First-principles data

Formula  Space group  Functional  T$_c$ obtained from the isotropic Eliashberg equations with the r²SCAN functional [K]
monoclinic Er-Th-Co compound ErThCo  P2$_1$/m, no. 11  isotropic Eliashberg theory in r²SCAN  0.3
Zr8C4O3  R-3m  isotropic Eliashberg theory in r²SCAN  0.5
hexagonal Hf-Sn compound HfSn$_2$  P6$_2$22, no. 180  isotropic Eliashberg theory in r²SCAN  0.0
rhombohedral Ho$_5$S$_4$ (holmium sulfide)  R$\bar{3}$m, no. 166  isotropic Eliashberg theory in r²SCAN  1.9
Mg2Ga5  I4/mmm  isotropic Eliashberg theory in r²SCAN  0.0
cubic La-Y-Mg compound LaYMg$_4$  F$\bar{4}$3m, no. 216  isotropic Eliashberg theory in r²SCAN  3.4
orthorhombic Sc$_2$SbO  Pmmn, no. 59  isotropic Eliashberg theory in r²SCAN  0.2
monoclinic Sc$_6$N$_5$ (scandium nitride)  C2/m, no. 12  isotropic Eliashberg theory in r²SCAN  0.0